Calculated properties

At the PBE level, HgCdS2 (Cm) shows a ΔE<sub>f</sub> of -0.40 eV/atom.